compound & symmetry & case & theory & remark & result \\
\hline
adsorbate-free Ir (111) facet & - & Cl atom (bonded to Si, and to Ir of the surface) of intact adsorbed SiMe2Cl2, 0.98 nm⁻² coverage & r²SCAN on r²SCAN+rVV10 geometries & at best metastable, as a reacted form is lower & ground-state q_Bader(Cl) -0.69 e; Bader charge on Cl in the core-hole state, including the charge of the hole -0.08 e; extra electrons in the adsorbate's Bader volumes with the core hole relative to the ground state (overestimate of charge transfer) 0.35 \\
Ge(100)(2×1) with 0.5 ML OH and 0.5 ML H paired on each dimer, with OH confined to one side of the row & - & Cl atom (in AlCl2; bonded to Al; one of 2 alike) of the adsorbed product of the step O-H* + AlCl3 → O-AlCl2* + HCl, 0.78 nm⁻² coverage & r²SCAN on r²SCAN+rVV10 geometries & the product may have lower forms & ground-state q_Bader(Cl) -0.81 e; Bader charge on Cl in the core-hole state, including the charge of the hole 0.04 e; extra electrons in the adsorbate's Bader volumes with the core hole relative to the ground state (overestimate of charge transfer) 0.13; initial-state Cl 2p3/2 CLS range over like atoms (max − min) 0.15 eV \\
bare monoclinic ZrO2(-111) & - & Cl atom (bonded to Ti, and to Zr of the surface; one of 3 alike) of intact adsorbed TiCl4, coverage 0.75 per nm² & r²SCAN on r²SCAN+rVV10 geometries & - & ground-state q_Bader(Cl) -0.62 e; Bader charge on Cl in the core-hole state, including the charge of the hole 0.04 e; extra electrons in the adsorbate's Bader volumes with the core hole relative to the ground state (overestimate of charge transfer) 0.20; initial-state Cl 2p3/2 CLS range over like atoms (max − min) 0.26 eV \\
hydroxylated (0001) surface of hexagonal La2O3 with 10.0 OH groups per nm² & - & Cl atom (in ClF, which has no bond to the surface; bonded to F; accepting an H bond from O) of reacted ClF3 (split into ClF2 (on La) and F (on La)), 0.83 nm⁻² coverage & r²SCAN on r²SCAN+rVV10 geometries & one of several forms of this termination; the surface is metastable, as it has a lower form; other products may be lower & ground-state q_Bader(Cl) 0.32 e \\
Si0.5Ge0.5(100)-(2×1), with one H on each dimer atom & - & Cl atom (in Cl3Ga; bonded to Ga, and to Si of the surface) of reacted GaCl3 (inserted into a surface Ge-Si bond), coverage 0.82 per nm² & r²SCAN on r²SCAN+rVV10 geometries & one random arrangement of the alloy; other products may be lower & ground-state q_Bader(Cl) -0.72 e; Bader charge on Cl in the core-hole state, including the charge of the hole -0.04 e; extra electrons in the adsorbate's Bader volumes with the core hole relative to the ground state (overestimate of charge transfer) 0.30 \\
hydroxylated monoclinic HfO2(-111), with 2.3 terminal OH and 2.3 bridging OH per nm² & - & Cl atom (bonded to Si, and to Hf of the surface) of intact adsorbed SiCl2, coverage 0.76 per nm² & r²SCAN on r²SCAN+rVV10 geometries & at best metastable, as a reacted form is lower & ground-state q_Bader(Cl) -0.70 e; Bader charge on Cl in the core-hole state, including the charge of the hole 0.00 e; extra electrons in the adsorbate's Bader volumes with the core hole relative to the ground state (overestimate of charge transfer) 0.18 \\
Au & Fm-3m & Cl interstitial, alternative low-energy site, Cl coordinated by 6 Au, 2.06 Å from the nearest ideal Au position & r2SCAN meta-GGA & - & q_Bader(Cl) -0.40 e; V_Bader(Cl) 15.0 Å³ \\
hydroxylated anatase TiO2(001), with 4.7 terminal OH per nm² & - & Cl atom (bonded to Si; one of 2 alike) of intact adsorbed SiCl4, coverage 0.78 per nm² & r²SCAN on r²SCAN+rVV10 geometries & the real surface's full reconstruction is left out & ground-state q_Bader(Cl) -0.72 e; Bader charge on Cl in the core-hole state, including the charge of the hole 0.03 e; extra electrons in the adsorbate's Bader volumes with the core hole relative to the ground state (overestimate of charge transfer) 0.17; initial-state Cl 2p3/2 CLS range over like atoms (max − min) 0.11 eV \\
uncovered (111) face of In2O3 in its bixbyite form & - & Cl atom (bonded to 2 In of the surface) of reacted TiCl4 (split into Cl3Ti (on In and O) and Cl (on In)), 0.56 nm⁻² coverage & r²SCAN on r²SCAN+rVV10 geometries & other products may be lower & ground-state q_Bader(Cl) -0.64 e; Bader charge on Cl in the core-hole state, including the charge of the hole 0.04 e; extra electrons in the adsorbate's Bader volumes with the core hole relative to the ground state (overestimate of charge transfer) 0.27 \\
bare, distorted (100) surface of cubic TaN & - & Cl atom (in Cl2Ge; bonded to Ge, and to Ta of the surface; one of 2 alike) of reacted GeCl4 (split into Cl2Ge (on Ta) and 2 × Cl (on Ta)), 0.65 nm⁻² coverage & r²SCAN on r²SCAN+rVV10 geometries & the thin slab distorts; the surface is metastable, as it has a lower form; other products may be lower & ground-state q_Bader(Cl) -0.63 e; Bader charge on Cl in the core-hole state, including the charge of the hole -0.02 e; extra electrons in the adsorbate's Bader volumes with the core hole relative to the ground state (overestimate of charge transfer) 0.56; initial-state Cl 2p3/2 CLS range over like atoms (max − min) 0.07 eV \\
clean α-Al2O3(1-102) surface & - & Cl atom (bonded to Hf, and to Al of the surface; one of 3 alike) of intact adsorbed HfCl4, 0.82 nm⁻² coverage & r²SCAN on r²SCAN+rVV10 geometries & - & ground-state q_Bader(Cl) -0.70 e; Bader charge on Cl in the core-hole state, including the charge of the hole 0.02 e; extra electrons in the adsorbate's Bader volumes with the core hole relative to the ground state (overestimate of charge transfer) 0.18; initial-state Cl 2p3/2 CLS range over like atoms (max − min) 0.25 eV \\
Si(100)(2×1) with 0.5 ML OH and 0.5 ML H paired on each dimer, with OH confined to one side of the row & - & Cl atom (bonded to Nb; Cl-Nb 2.27 Å) of intact adsorbed NbCl5, 0.85 nm⁻² coverage & r²SCAN on r²SCAN+rVV10 geometries & the surface is metastable, as it has a lower form; less sure, as electrons probably drifted into a level that the hole pulls down & Bader charge on Cl in the core-hole state, including the charge of the hole 0.10 e; extra electrons in the adsorbate's Bader volumes with the core hole relative to the ground state (overestimate of charge transfer) 0.35 \\